Simulation summary

formula, space group, system, theory, (+/0) level relative to the valence band maximum [eV], (+/0) level's depth below the conduction band minimum [eV], (0/-) level relative to the valence band maximum [eV], (0/-) level's depth below the conduction band minimum [eV]
bismuth orthoborate (BiBO₃), P2₁/c, Pb atom occupying a Bi lattice site, r2SCAN with HSE06 band edges, 0.76, 3.67, 0.85, 3.58